rutile VO2 in P42/mnm, -0.75% biaxial strain in the (110) plane by DFT (PBEsol) => density of states N(E) averaged over approximately EF ± 0.2 eV 0.505 states/eV per atom, degree of spin polarisation around EF 75.17 %, highest spin moment of any atom 0.847 μB, E(ε) − E(0) 2.113 meV atom⁻¹, average in-plane normal stress (+ tensile, − compressive) -4.772 GPa
In₂GeS in R-3m by HSE03 (remark: without LO-TO splitting) => highest phonon wavenumber at q = 0 (without LO–TO splitting) 156 cm^-1
chalcopyrite ZnSnP₂ in I-42d by PET-OMAD-S (machine-learned potential) => ΔEf -0.18 eV atom⁻¹ [measured: formation enthalpy = -86.6 kJ/mol]
La₂IrAg in P4/mmm by HISS+SOC => density of states N(E) averaged over approximately EF ± 0.2 eV 0.590 states/eV per atom, mean Fermi velocity ⟨vF⟩ 6.329 10⁵ m/s
LaTlSeTe in R3m by hybrid DFT (HSE06) => computed energy band gap 1.86 eV
TaTi₃Au₂ in Amm2 by HISS => computed energy band gap 0.00 eV
Sc₂SnO₅ in Cmc2₁ by DFT (r2SCAN) => electron effective mass m* 0.51 m_0
AlNb4 in I4/m, on the lattice of AlW4 by PBEsol+DMFT => maximum dynamically screened moment of a d shell in the paramagnetic state 0.069 μB, largest instantaneous d-shell magnetic moment 1.726 μB, QP mass enhancement 1.094
AgAuIn₂Se₄ in I-4 by hybrid DFT (HSE06) => ΔEf -0.47 eV atom⁻¹
BaMoO4 in Cmcm by DFT (PBEsol) (remark: doubtful) => directional harmonic mean hole mass ⟨1/mh*⟩⁻¹ 5.862 m_0
Li₅GaO₄ in P2/m, on the lattice of Li5InO4 by hybrid DFT (HSE06) => computed energy band gap 4.78 eV
ReFeB₂ in Amm2 by DFT (PBEsol) => density of states N(E) averaged over approximately EF ± 0.2 eV 0.634 states/eV per atom, mean Fermi velocity ⟨vF⟩ 3.195 10⁵ m/s, degree of spin polarisation around EF -39.95 %, highest spin moment of any atom 1.365 μB
Rb₂Ag₂SeTe in P-6m2 by DFT (LDA) => incompressibility 34 GPa
Li₂SiSe₃ in Imm2 by hybrid DFT (HSE06) => cell volume per atom 22.7 Å^3/atom
ordered Hf₀.₇₅Zr₀.₂₅C in P-6m2 by DFT (PBEsol) => computed energy band gap 0.00 eV
ZnSbP in I2₁2₁2₁ by MACE-MPA-0 (machine-learned potential) => ΔEf 0.02 eV atom⁻¹
GaY2Ag in Fm-3m, on the lattice of MgY2Ag by DFT (r2SCAN) => average distance from each atom to its closest neighbor 3.215 Å, avg. NN distance at the Ga site (8 neighbors) 3.215 Å
rhombohedral KNbO3 in R3m by DFT (PBEsol) => low-frequency dielectric constant 44.2 [measured: KNbO3 (perovskite, Amm2): static permittivity = 700 (298 K)]
TiSiC₂ in Pmn2₁ by mBEEF (remark: doubtful: it includes the strain energy of another functional's geometry) => ΔEf -0.21 eV atom⁻¹
BeHg4Se5 in I-4 by PET-OMAD-S+D3(BJ) (machine-learned potential) => incompressibility 59 GPa
AlBAs2 in P-4m2, -1% biaxial strain in the (100) plane by HSE12s => computed direct band gap 1.111 eV
chalcopyrite MgSiAs₂, at 1 GPa by PET-MAD-S 1.6 (machine-learned potential) => cell volume per atom 23.1 Å^3/atom
Ti₂Pd₂Au₂InAl in P-4m2 by hybrid DFT (HSE06) => ΔEf -0.62 eV atom⁻¹
ordered Rb₀.₅K₀.₅H in R3m by HSE06+BSE => binding energy E_bind of the lowest momentum-direct exciton 0.976 eV, first bright exciton energy EX 3.253 eV, refractive index at 589 nm including excitonic effects 2.018
LaHfGe in Fmmm by DFT (r2SCAN) => a-axis lattice constant 6.067 Å, b 6.064 Å, unit-cell parameter c 16.43 Å, D_calc 8.569 g/cm^3, average distance from each atom to its closest neighbor 2.980 Å, mean bond length at the Hf site for 8-fold coordination 2.952 Å
SrAgAsO₄ in Cmcm, on the lattice of CaAgAsO4 by hybrid DFT (HSE06) => computed direct band gap 4.178 eV
HfZrSn₂S₈ in Cm by optB88-vdW (remark: doubtful) => electron effective mass m* 0.59 m_0
NaLi₂Se₉ in Imm2 by HSEsol => computed energy band gap 0.00 eV
Al₂Se₂Te in Immm by DFT (PBEsol) => cell volume per atom 23.6 Å^3/atom
Na₃Ba₃AsSb₂ in P-62m by DFT (PBEsol) => cell volume per atom 32.8 Å^3/atom
KTaO₃ in Pm-3m, started as Pm-3m by DFT (PBEsol) (remark: doubtful) => softest optical mode frequency at q = 0 (negative if unstable) 80.92 cm^-1
Zr₂CN in Pmmn by PET-MAD-S 1.6 (machine-learned potential) => cell volume per atom 12.6 Å^3/atom